First-principles data

GaAs (F-43m), ordered alloy with Si on 1 of 8 Ga sites, charge-neutral Ga7SiAs8 cell with F-43m symmetry; DFT-PBEsol; mean a-axis lattice parameter in terms of the host cell: 5.667 Å